MoBr4 (space group C2/m) by rev-vdW-DF2 (remark: open d shells are described poorly without a U) → energy of a P2/c structure above this one 0.043 eV/atom, energy of a P-31m structure above this one 0.041 eV/atom